DFT results

Co6GeSi in P4/mmm / DFT-r2SCAN / calculated VBM–CBM gap 0.00 eV
GdTaB4 in P6/mmm / DFT-r2SCAN / calculated VBM–CBM gap 0.00 eV
ZnSb2 in I41/amd / r2SCAN+rVV10 / calculated VBM–CBM gap 0.00 eV
Sr3MnAsF5 in P6_3mc / r2SCAN+U / calculated VBM–CBM gap 2.13 eV
K2CaCdSb2 in Pmc2_1 / r2SCAN+rVV10 / calculated VBM–CBM gap 0.82 eV
lithium tetrachloroaluminate in P2_1/c / r2SCAN0 / calculated VBM–CBM gap 8.31 eV
LaTbMgAl in F-43m / DFT-r2SCAN (remark: 4f levels left out) / calculated VBM–CBM gap 0.00 eV
Mn2ZnAs2 in Ibam / DFT-HSE06 / calculated VBM–CBM gap 1.17 eV
HoMn12 in I-4m2 / DFT-r2SCAN (remark: 4f levels left out) / calculated VBM–CBM gap 0.00 eV
K2TiSi3O9 in P6_3/m / DFT-HSE06 / calculated VBM–CBM gap 5.20 eV
Sr2LaCoO5 in P2_1/m / r2SCAN+U / calculated VBM–CBM gap 1.15 eV
Fe4In2O9 in P-3c1 / DFT-r2SCAN / calculated VBM–CBM gap 1.57 eV